Calculated properties

Formula; Space group; Case; Functional; Remark; Result
the reaction CH3CH2OH* → CH2CH2OH* + H* on Ru(0001) precovered with 1.3 cod per nm²; -; 1.59 nm² cell, cod: 1,5-cyclooctadiene; r2SCAN+rVV10//rev-vdW-DF2; "the same calculation in rev-vdW-DF2 missed its lab check on clean surfaces' barriers; any barrier to entering the layer is left out"; TS energy vs. gas-phase reactant -0.18 eV
magnesium aluminium oxide spinel; -; Ir dopant on a Mg site; HSE06; -; "zero-phonon transition energy for electron capture by the q = +1 defect 4.18 eV; reorganization energy for electron capture by the q = +1 defect 1.32 eV; mean energy of the phonons coupled to electron capture by a center of charge +1 80 meV; Huang–Rhys factor S (lower bound, electron capture, q = +1) 16.5; classical nonradiative multiphonon (NMP) barrier for electron capture in charge state +1 1.54 eV; PL band maximum ħω_max for radiative capture of a CBM electron in charge state +1 2.86 eV"
bixbyite diindium trioxide; Ia-3; complex of a Ti dopant on an In site and a Mg dopant on an In site, charge +1, spin 1/2, on the In site with 6 O at a mean 2.18 Å and the In site with 6 O at a mean 2.19 Å, about C1 symmetry, nucleus: Ti with 6 O at 1.93 to 2.06 Å, part of the defect, 1.93 Å from the atom with the most spin; HSE06; "transition-metal guests' couplings missed their lab check; a lower, rearranged state exists; much of the isotropic part may be the PAW potential's error; the orbital term is left out, and may be large"; ⁴⁷Ti isotropic hyperfine coupling constant 5.93 MHz
ditantalum silicide; I4/mcm; complex of a vacancy on the Ta sublattice and N in an interstitial position; RPBE + defect scattering theory; "not checked against measurements; spin-orbit coupling would change it"; direction-averaged residual resistivity per atomic percent in the dilute limit 70.7 μΩ cm per at.%
InGaZnO4; P2/m; Ga on Zn's site next to interstitial O, with its cations ordered, net spin 0 μB at charge +1 and 1 μB at charge 0, in a metastable form at charge +1; DD-r2SCAN; "a lower electronic state was found; one charge is never the lowest (negative U); the pair isn't bound at some charges; one vibration describes it poorly; from an extrapolated curve; such barriers missed their lab check, and real ones can be far lower"; "Eb,n (classical, CC diagram, q = +1 before capture) 0.57 eV; Marcus-theory energy barrier to electron capture, initial charge +1 0.35 eV; Marcus barrier for valence-band hole capture by the 0 charge state 0.10 eV"
Si(111)-2×2 with adatoms plus rest atoms, clean; -; "C atom (bonded to H and 2 C; C-C 1.36 to 1.49 Å) of intact adsorbed aniline, areal coverage of 0.65 per square nanometer"; r2SCAN ΔSCF on r2SCAN+rVV10 geometries; "not checked against measurements; the real surface's full reconstruction is left out"; "core-level C 1s binding-energy shift (relative to C bonded to H and 2 C in gaseous aniline, 1.39 and 1.40 Å from its heavy neighbours) -1.51 eV; initial-state part of the C 1s shift (relative to C bonded to H and 2 C in gaseous aniline, 1.39 and 1.40 Å from its heavy neighbours) 0.56 eV; final-state (screening) part of the C 1s shift (relative to C bonded to H and 2 C in gaseous aniline, 1.39 and 1.40 Å from its heavy neighbours) -2.07 eV"
non-crystalline SiO2 carrying 4.1 OH per nm² of surface; -; "C atom (bonded to 2 H, O and C; one of 4 alike) of intact adsorbed Hf(OEt)4, areal coverage of 0.34 per square nanometer"; r2SCAN on r2SCAN+rVV10 geometries; "one small patch, and a learned potential made the glass; the surface is metastable, as it has a lower form; at best metastable, as a reacted form is lower"; "C Bader charge (ground state) 0.55 e; Bader atomic charge q(C) in the core-hole final state, hole charge counted -0.50 e; change in adsorbate Bader electron population from the ground state to the core-hole state (overestimates electron transfer) 0.05; highest minus lowest initial-state C 1s core-level shift (CLS) among like atoms 0.25 eV"
reaction Pt(CH2CHCH2)2* → Pt(CH2CHCH2)* + CH2CHCH2* on Si-terminated PtSi(011) (axes b < a < c) precovered with 3.8 CH2CHCH2 per nm²; -; lateral cell area: 1.58 nm²; optB88-vdW//rev-vdW-DF2; "the same calculation in rev-vdW-DF2 missed its lab check on clean surfaces' barriers; the layer rearranges into a higher form than its reference, and a lower one may exist; no saddle, and the path may rise further"; barrier along the proposed path, relative to the adsorbed reactant 0.34 eV
short-circuited W(110)/Pca2_1-HfO2(001)/W(110) heterostructure; -; 8 cation planes thick, bcc W strained to fit the film, abrupt single-domain model, polarization counted from cubic fluorite, with 1 O removed for each outermost cation at its top interface, polarized toward the top interface; TASK on r2SCAN+rVV10 geometries; the same calculation in HSE06 missed its lab check; "EC − EF at the interface that the polarisation points away from 2.07 eV; n-type SBH (polarization into the interface) 0.94 eV; φBp at the interface where P points from the electrode into the film 3.72 eV; hole barrier height for polarization directed toward the interface 4.85 eV"
amorphous mixed oxide of indium, gallium and zinc in the atomic proportions 1:4:1; -; "Ga atom (neighbours O at 1.81, 1.85, 1.86 and 1.89 Å; nearest metal In at 2.94 Å; 2.14 Å from the defect) at an O vacancy (charge +2; the missing O was bonded to 2 Ga and 1 Zn; nearest metals Ga at 2.1 Å, Ga at 2.4 Å, Ga at 2.8 Å, Ga at 3.0 Å and Zn at 3.2 Å)"; r2SCAN; "not checked against measurements; a learned potential made the glass; without the cell's charged background, about 0.2 eV higher per unit of positive charge; with the core hole its sign may differ"; "initial-state Ga 1s core-level shift (CLS) from the mean Ga binding energy in the defect-free film 0.26 eV; initial-state Ga 1s core-level binding energy shift relative to the same atom in the defect-free structure 0.76 eV"
1st intermediate of aq. Ge-O cleavage by HCl (Ge(OGeH3)2(OH)-OGeH3, cluster model for GeO2); -; "3 further explicit waters, etchant at 1 mol/L, its parts already together, associative path; at this point: adduct"; B3LYP-D4/C-PCM; -; "r(Ge–O_leaving) 1.783 Å; new Ge–Cl bond length 2.357 Å; angle θ between the newly formed bond and the bond to the leaving group (LG) 92 degrees"
clean Ta(110); -; "surface Ta atom (bonded to 10 Ta, and to O and C of the adsorbate; 0.1 Å above the adsorbate-free surface's top heavy atom) beside intact adsorbed acetylacetone (enol), areal coverage of 0.81 per square nanometer"; r2SCAN+rVV10; -; "minimum Ta–Ta bond length 2.82 Å; longest Ta-Ta bond distance 3.37 Å; tantalum–oxygen bond distance to the adsorbate 2.26 Å; tantalum–carbon bond distance to the adsorbate 2.30 Å"